| formula | system | functional | ⁶⁹Ga quadrupole coupling constant [MHz] | η<sub>EFG</sub> | Voronoi spin population of the atom [electrons] | atomic s spin population ρ<sub>s</sub> (PAW sphere) [electrons] | l = 1 component of the spin population in the atom's PAW sphere [electrons] | integrated d spin density inside the atomic PAW sphere [electrons] |
|---|---|---|---|---|---|---|---|---|
| GaN | substitutional aluminum on the gallium site neighboring substitutional manganese on the gallium site, charge +1, spin 3/2, about C1 symmetry, nucleus: Ga with 4 N at 1.93 to 1.95 Å, 3.24 Å from the atom with the most spin | HSE06 | 7.84 | 0.54 | 0.013 | 0.004 | 0.008 | 0.003 |